monoclinic zirconium oxide (P21/c), Zr_i defect, charge -1, spin 1/2, about C1 symmetry, nucleus: Zr with 7 O at 2.04 to 2.29 Å, 3.37 Å from the atom with the most spin
functional: r2SCAN on HSE06 geometries
remark: hardly checked against measurements for such a metal; much of the isotropic part may be the PAW potential's error; the isotropic part is numerically unsure by about 3 MHz; the orbital term is left out, and may be large; the isotropic part lacks core polarization; in a test radical the isotropic part was over 25% off the all-electron value
isotropic ⁹¹Zr hyperfine coupling a: -9.98 MHz